Calculated properties

DFT (PBEsol) predicts that O6Sb2W (Aea2, No. 41) ((010) biaxial strain, ε = +4.5%) has a distance from Sb to its farthest first-shell neighbor of 2.743 Å and a strain along the (010) plane normal of -5.293 %.
DFT (PBEsol) gives ordered Ga0.25In0.75Sb (Amm2, No. 38) (under uniaxial strain of +2.4% in the [010] direction) a distance from Sb to its farthest first-shell neighbor of 2.854 Å and a mean ε_trans of -0.655 %.
DFT (PBEsol) predicts that Cl3P3Sb2V2 (Pmm2, No. 25) (pressure: 1.5 GPa) has a distance from Sb to its farthest first-shell neighbor of 2.686 Å and a volume change of -3.603 %.
DFT (PBEsol) predicts that MoSb2 (Pnnm) has a distance from Sb to its farthest first-shell neighbor of 3.168 Å.
r2SCAN meta-GGA gives marcasite-type osmium diantimonide (under uniaxial strain of -2% in the [100] direction) a distance from Sb to its farthest first-shell neighbor of 3.268 Å and a mean ε_trans of 0.632 %.
DFT (PBE) gives CoCuInSb (Pmn2_1, No. 31) ((001) biaxial strain, ε = +1.2%) a distance from Sb to its farthest first-shell neighbor of 2.742 Å and a strain along the (001) plane normal of -1.122 %.
r2SCAN+D3(BJ) predicts that ordered Sb2Se0.5Te2.5 (Cm, No. 8) (pressure: 2 GPa) has a distance from Sb to its farthest first-shell neighbor of 3.251 Å and a volume change of -7.525 %.
DFT (PBEsol) predicts that Sb2O3 (Pccn) (+1.5% biaxial strain in the (001) plane) has a distance from Sb to its farthest first-shell neighbor of 2.065 Å and a strain along the (001) plane normal of -0.198 %.
DFT (PBEsol) gives ordered In0.375Al0.625Sb (Cm, No. 8) ((010) biaxial strain, ε = +2%) a distance from Sb to its farthest first-shell neighbor of 2.845 Å and a strain along the (010) plane normal of -1.228 %.
DFT (PBEsol) gives ordered In0.8Ga0.2As0.4Sb0.6 (Cm, No. 8) ((100) biaxial strain, ε = +0.75%) a distance from Sb to its farthest first-shell neighbor of 2.839 Å and a strain along the (100) plane normal of -0.561 %.
PBE+D3(BJ) predicts that BiSb3SeTe5 (Cm) (+2.4% biaxial strain in the (010) plane) has a distance from Sb to its farthest first-shell neighbor of 3.253 Å and a strain along the (010) plane normal of -1.309 %.
PBE+D3(BJ) gives BiSbSeTe2 (P2_1/m, No. 11) ((010) biaxial strain, ε = +1.6%) a distance from Sb to its farthest first-shell neighbor of 3.285 Å and a strain along the (010) plane normal of -0.849 %.